intermetallic TaNi$_{7}$ (No. 187), Pd dopant on a Ni site (site 1 of 3), 1 of 21 replaced
functional: optB88-vdW
remark: doubtful: it includes the strain energy of another functional's geometry
substitutional energy: -0.06 eV

ScSbSeTe$_{2}$, Bi dopant on a Se site in a sheet, 1 of 4 replaced
functional: N12
substitutional energy: 2.41 eV

Ag$_{2}$CuSbS$_{4}$ (No. 121), Te dopant on a S site, 1 of 16 replaced
functional: DFT-PBEsol
substitutional energy: 0.53 eV

VCrB2 (Amm2), Mo substituting for V, 1 in 7
functional: r2SCAN+SOC
substitutional energy: 1.08 eV

vanadium cobalt silicide VCoSi (No. 186), W dopant on a vanadium site, 1 of 12 replaced
functional: DFT-PBEsol
substitutional energy: 0.76 eV

intermetallic CaAg$_{2}$Zn$_{2}$ (No. 139), In dopant on an Ag site, 1 of 10 replaced
functional: DFT-r2SCAN
substitutional energy: -0.28 eV

MgGa2SnN4 (I-42m), Ge substituting for Sn, 1 in 4
functional: TM
remark: doubtful: it includes the strain energy of another functional's geometry
substitutional energy: -0.86 eV

scandium vanadium oxide Sc$_{2}$VO$_{5}$ (No. 82), In dopant on a vanadium site (4-fold site), 1 of 5 replaced
functional: DFT-PBEsol
substitutional energy: 2.70 eV

Pb$_{5}$Sn$_{3}$S$_{4}$Se$_{4}$ (No. 25), Ga dopant on a Sn site (site 3 of 3), 1 of 6 replaced
functional: r2SCAN+rVV10+SOC
remark: doubtful: it includes the strain energy of another functional's geometry
substitutional energy: 0.47 eV

sodium platinum oxide NaPt$_{3}$O$_{4}$ (No. 223), Pd dopant on a Pt site, 1 of 12 replaced
functional: DFT-r2SCAN
substitutional energy: -0.02 eV

Pt$_{10}$GeSi$_{4}$ (No. 2), Ga dopant on a Si site (site 2 of 2), 1 of 8 replaced
functional: DFT-PBEsol
substitutional energy: 0.49 eV

intermetallic La$_{2}$Pd$_{4}$ZnAl$_{3}$ (No. 21), Ba dopant on a La site, 1 of 8 replaced
functional: PET-OMAD-S (machine-learned potential)
substitutional energy: 0.96 eV

TiGeO$_{4}$ (No. 18), Sb dopant on a Ge site, 1 of 8 replaced
functional: WC
remark: doubtful: it includes the strain energy of another functional's geometry
substitutional energy: 2.08 eV

intermetallic TiV$_{5}$W$_{2}$ (No. 139), Ta dopant on a Ti site, 1 of 4 replaced
functional: rev-vdW-DF2
remark: doubtful: it includes the strain energy of another functional's geometry
substitutional energy: -0.04 eV

SnSbAs$_{2}$ (No. 160), Cd dopant on a Sb site, 1 of 7 replaced
functional: DFT (LDA)
remark: doubtful: it includes the strain energy of another functional's geometry
substitutional energy: -0.17 eV

NbV2 (P63/mmc), Hf substituting for V (6-fold site), 1 in 24
functional: DFT-PBEsol
substitutional energy: 1.10 eV

A15 chromium metal, substitutional Pb atom (14-fold site), 1 of 32 replaced
functional: PET-OMat-S (machine-learned potential)
substitutional energy: 3.81 eV

gallium aluminum antimonide Ga$_{7}$AlSb$_{8}$ (No. 38), Ge dopant on a Ga site (site 3 of 4), 1 of 14 replaced
functional: PET-MAD-S 1.6 (machine-learned potential)
substitutional energy: 0.86 eV

MoN (P3m1), V substituting for Mo, 1 in 18
functional: DFT-HSE06
remark: doubtful: the cell isn't fully relaxed
substitutional energy: -2.21 eV

calcium fluoride (CaF$_{2}$) (No. 62), W dopant on a Ca site, 1 of 8 replaced
functional: DFT-PBEsol
substitutional energy: 10.58 eV

hafnium zirconium titanium nitride HfZrTi$_{4}$N$_{6}$ (No. 156), O dopant on a N site (site 2 of 6), 1 of 24 replaced
functional: DFT-r2SCAN
substitutional energy: -1.37 eV

W2Ti3V3Si8 (Pmm2), Mo substituting for W (next to 6 Si, 2 Ti and 4 W), 1 in 4
functional: DFT-PBEsol
substitutional energy: -0.36 eV

Zr$_{2}$Pt$_{2}$SSe$_{7}$ (No. 156), Bi dopant on a Se site (site 3 of 7), 1 of 21 replaced
functional: optB88-vdW
remark: doubtful: it includes the strain energy of another functional's geometry
substitutional energy: 2.67 eV

hafnium trisulfide (HfS$_{3}$) (No. 11), Rh dopant on a Hf site, 1 of 8 replaced
functional: r2SCAN+D3(BJ)
substitutional energy: 5.73 eV

barium iridium germanide BaIrGe (No. 129), Si dopant on a Ge site, 1 of 16 replaced
functional: DFT-HSE06
substitutional energy: -0.50 eV

SrPdIn (Pnma), Cd substituting for Pd, 1 in 8
functional: DFT-PBEsol
substitutional energy: 0.83 eV

LaFI$_{2}$, Y dopant on a La site in a sheet, 1 of 9 replaced
functional: DFT-r2SCAN
substitutional energy: 0.73 eV

intermetallic Co$_{3}$PtAl$_{4}$ (No. 123), Ge dopant on an Al site, 1 of 16 replaced
functional: r2SCAN+SOC
remark: doubtful: it includes the strain energy of another functional's geometry
substitutional energy: 1.52 eV

HfTiNi2Ge4 (P4mm), Zr substituting for Hf, 1 in 4
functional: MACE-MPA-0 (machine-learned potential)
substitutional energy: -0.27 eV

yttrium hafnium nitride YHf$_{2}$N$_{3}$ (No. 12), C dopant on a N site (site 1 of 2), 1 of 15 replaced
functional: r2SCAN+SOC
remark: doubtful: it includes the strain energy of another functional's geometry
substitutional energy: 1.51 eV

copper bismuth selenide Cu$_{3}$BiSe$_{4}$ (No. 31), Zn dopant on a Cu site (site 1 of 2), 1 of 12 replaced
functional: DFT (LDA)
remark: doubtful: it includes the strain energy of another functional's geometry
substitutional energy: -0.91 eV

magnesium gallium aluminum nitride Mg$_{3}$GaAlN$_{4}$ (No. 9), Co dopant on an Al site, 1 of 4 replaced
functional: SevenNet-0 (machine-learned potential)
substitutional energy: 3.81 eV